DFT results

Sc2Ge2O7 (Fd-3m), ion: H, by: interstitial, directions: 3 by a search for hops corrected in HSE06 (with a learned potential, which alone relaxed some or all structures) → energy barrier for interstitial hydrogen migration in three dimensions with the HSE06 hybrid functional 0.54 eV
double perovskite barium indium niobate, ion: H, by: interstitial, directions: 3 by HSE06 (on a learned potential's structures, which DFT didn't relax again where its forces were small, with any size correction from that potential's own relaxations, and in HSE06's lattice) → energy barrier for interstitial hydrogen migration in three dimensions with the HSE06 hybrid functional 0.41 eV
lithium vanadium oxide Li2VO3 (C2/m), ion: H, by: interstitial, directions: 3 by a search for hops corrected in HSE06 (with a learned potential, which alone relaxed some or all structures) → energy barrier for interstitial hydrogen migration in three dimensions with the HSE06 hybrid functional 1.11 eV
BaSrInTaO6 (R3), ion: H, by: interstitial, directions: 3 by a search for hops corrected in HSE06 (with a learned potential, which alone relaxed some or all structures) (remark: here with no correction for the supercell's size) → energy barrier for interstitial hydrogen migration in three dimensions with the HSE06 hybrid functional 0.33 eV
MoO3 (P31c), ion: H, by: interstitial, directions: 3 by a search for hops corrected in HSE06 (with a learned potential, which alone relaxed some or all structures) → energy barrier for interstitial hydrogen migration in three dimensions with the HSE06 hybrid functional 0.78 eV
beta-sulfur trioxide, ion: H, by: interstitial, directions: 3 by a search for hops corrected in HSE06 (with a learned potential, which alone relaxed some or all structures) → energy barrier for interstitial hydrogen migration in three dimensions with the HSE06 hybrid functional 0.91 eV
dysprosium protactinium oxide DyPaO4 (P4/mmm) by a search for hops corrected in HSE06 (with a learned potential, which alone relaxed some or all structures) → energy barrier for interstitial hydrogen migration in three dimensions with the HSE06 hybrid functional 0.64 eV
germanium dioxide (C2/c), ion: H, by: interstitial, directions: 3 by HSE06 (on a learned potential's structures, which DFT didn't relax again where its forces were small, with any size correction from that potential's own relaxations, and in HSE06's lattice) → energy barrier for interstitial hydrogen migration in three dimensions with the HSE06 hybrid functional 0.43 eV
strontium iron titanium oxide Sr2FeTiO6 (I4/m), ion: H, by: interstitial, directions: 3 by a search for hops corrected in HSE06 (with a learned potential, which alone relaxed some or all structures) (remark: here with no correction for the supercell's size) → energy barrier for interstitial hydrogen migration in three dimensions with the HSE06 hybrid functional 0.53 eV
DyGaO3 (Pnma) by a search for hops corrected in HSE06 (with a learned potential, which alone relaxed some or all structures) → energy barrier for interstitial hydrogen migration in three dimensions with the HSE06 hybrid functional 0.62 eV
CrO5P (P4/n), ion: H, by: interstitial, directions: 3 by HSE06 (on a learned potential's structures, which DFT didn't relax again where its forces were small, with any size correction from that potential's own relaxations, and in SCAN's lattice) → energy barrier for interstitial hydrogen migration in three dimensions with the HSE06 hybrid functional 0.18 eV
calcium dysprosium tantalum oxide Ca2DyTaO6 (P2_1/c), ion: H, by: interstitial, directions: 3 by a search for hops corrected in HSE06 (with a learned potential, which alone relaxed some or all structures) → energy barrier for interstitial hydrogen migration in three dimensions with the HSE06 hybrid functional 0.68 eV
barium iron titanium oxide Ba3Fe2TiO9 (P6_3mc) by HSE06 (on a learned potential's structures, which DFT didn't relax again where its forces were small, with any size correction from that potential's own relaxations, and in HSE06's lattice) (remark: here with no correction for the supercell's size) → energy barrier for interstitial hydrogen migration in three dimensions with the HSE06 hybrid functional 0.83 eV
calcium vanadium oxide Ca2V3O8 (C2/m) by HSE06 (on a learned potential's structures, which DFT didn't relax again where its forces were small, with any size correction from that potential's own relaxations, and in HSE06's lattice) → energy barrier for interstitial hydrogen migration in three dimensions with the HSE06 hybrid functional 0.88 eV